Task: estimate the r²SCAN+rVV10 result for RbZnP in P4/nmm.
Answer: hole effective mass averaged in the layer plane 0.34 m0